Computed values

Task: estimate the DFT (LDA) result for Pd$_{2}$Pt$_{12}$MoV (I4/mmm, No. 139) (remark: doubtful: it includes the strain energy of another functional's geometry).
Answer: energy of mixing from VPt6Pd and MoPt6Pd in the P4/mmm structure -0.606 meV/atom

Q: What does DFT (r2SCAN) give for the (110) surface of ZrPdAg (I4mm) (4.9 Å film)?
A: The surface energy is 1.43 J/m².

Task: estimate the DFT (PBEsol) result for the (110) facet of HoAsO$_{4}$ (holmium arsenate) (I4$_{1}$/amd, No. 141) (7.5-Å-thick slab).
Answer: largest spin moment on one atom 3.879 μB

Q: What does hybrid DFT (HSE06) give for the (110) surface of Pb3SnS2Se2 (P4/mmm) (14.9 Å film)?
A: The ionization potential is 4.20 eV.

Q: What does DFT (r2SCAN) give for the (11$\bar{2}$0) AlZn$_{3}$Sc$_{4}$ surface (R$\bar{3}$m, No. 166) (4.7-Å-thick slab)?
A: The surface energy is 1.45 J/m².

Task: estimate the optB86b-vdW result for Al$_{2}$BP$_{2}$As (I$\bar{4}$m2, No. 119).
Answer: mean electron mass 0.33 electron masses

Q: What does DFT (r2SCAN) give for a Sn substitutional on Sb (Sn$_{Sb}$) (site 3 of 5) in Al$_{2}$Ga$_{4}$AsSb$_{5}$ (P3m1, No. 156) (substituted fraction x = 1/20)?
A: The lattice constant a is 4.298 Å, the lattice constant c is 21.05 Å, the mean distance from the doped site to its 4 nearest neighbours is 2.631 Å and the change in volume per atom is 0.005 %.

Task: estimate the r2SCAN+rVV10 result for a neutral Mn-on-Si antisite in WMn2Si (P4/mmm) (32-atom cell) (remark: doubtful: the moment doesn't fit the electron count, so bands are partly filled on this k-mesh).
Answer: net spin moment of the cell 1.963 μB and largest spin moment on one atom 2.803 μB

Q: What does DFT (PBEsol) give for BiWSc$_{2}$O$_{8}$ (Cmmm, No. 65)?
A: The energy of formation is -2.49 eV per atom.

Task: estimate the hybrid DFT (HSE06) result for InZnCsP$_{2}$ (C2/m, No. 12).
Answer: volume 28.7 Å³ per atom

Q: What does r2SCAN+D3(BJ)+SOC give for the (110) AgY$_{5}$ surface (P4/mmm, No. 123) (10.0-Å-thick slab)?
A: The work function is 2.82 eV.

Task: estimate the DFT (LDA) result for a Bi substitutional on Te (Bi$_{Te}$) (site 6 of 6) in Zn$_{2}$Cd$_{5}$STe$_{6}$ (P1, No. 1) (substituted fraction x = 1/12) (remark: doubtful).
Answer: net spin moment of the cell 0.000 μB and largest spin moment on one atom 0.000 μB

Task: estimate the hybrid DFT (HSE06) result for V substituting for Al in Al2O3 (Pbcn) (12.5% V).
Answer: calculated widest gap near the Fermi level 3.333 eV, calculated gap between filled and empty levels 3.333 eV and net spin moment of the cell 2 μB
In experiments on undoped Al2O3 (phase not stated), the band gap is 8.8 eV (direct).

Task: estimate the optB88-vdW result for the neutral Si vacancy (V$_{Si}$) in GaPtSi (P4/nmm, No. 129) (calculated in a cell of 24 atoms).
Answer: density of states within about 0.4 eV of the Fermi level 0.399 states/eV per atom

Q: What does hybrid DFT (HSE06) give for the (10$\bar{1}$1) Eu$_{2}$O$_{2}$S surface (P$\bar{3}$m1, No. 164) (8.9-Å-thick slab)?
A: The ionization potential is 2.29 eV.

Task: estimate the DFT (PBEsol) result for a Na substitutional on Sn (Na$_{Sn}$) in Sr$_{2}$SnO$_{4}$ (strontium orthostannate) (P4$_{2}$/ncm, No. 138) (substituted fraction x = 1/4).
Answer: substitution energy 6.85 eV

Task: estimate the r2SCAN-L result for Ni$_{2}$RuVSi$_{5}$ (Imm2, No. 44).
Answer: calculated band gap 0.00 eV

Task: estimate the DFT (r2SCAN) result for the (010) Hg$_{2}$CdSeTe$_{2}$ surface (Cmc2$_{1}$, No. 36) (11.7-Å-thick slab).
Answer: calculated smallest direct gap 0.907 eV

Task: estimate the TM result for Zr$_{6}$BSb$_{2}$ (P$\bar{6}$2m, No. 189) (remark: doubtful: it includes the strain energy of another functional's geometry).
Answer: energy of formation -0.73 eV per atom

Task: estimate the DFT (r2SCAN) result for the neutral P vacancy (V$_{P}$) (site 2 of 4) in Al$_{2}$PAs (P3m1, No. 156) (calculated in a cell of 64 atoms).
Answer: mean outward shift of the defect site's first shell of neighbours -0.139 Å and largest shift of a host atom 0.383 Å

Q: What does r2SCAN+SOC give for a neutral Ti antisite on the Ir site (Ti$_{Ir}$) in Ga$_{3}$Ir$_{2}$Ti$_{3}$ (P$\bar{6}$2m, No. 189) (24-atom cell, chemical potentials of the pure elements) (remark: doubtful: it includes the strain energy of another functional's geometry)?
A: The defect formation energy is 2.94 eV.

Q: What does PBEsol+DMFT give for RhPd7 (Fm-3m)?
A: The largest lasting moment of a d shell in the paramagnet is 0.334 μB and the largest instantaneous moment of a d shell is 1.316 μB.

Task: estimate the DFT (r2SCAN) result for Ni$_{3}$PdCoFe$_{3}$ (Pmm2, No. 25).
Answer: net moment 1.64 μB per atom

Q: What does hybrid DFT (HSE06) give for a Bi substitutional on Hf (Bi$_{Hf}$) in BaB$_{2}$HfO$_{6}$ (R$\bar{3}$, No. 148) (substituted fraction x = 1/4)?
A: The calculated widest gap near the Fermi level is 4.401 eV, the calculated gap between filled and empty levels is 1.121 eV, the net spin moment of the cell is 1 μB and the largest spin moment on one atom is 0.221 μB.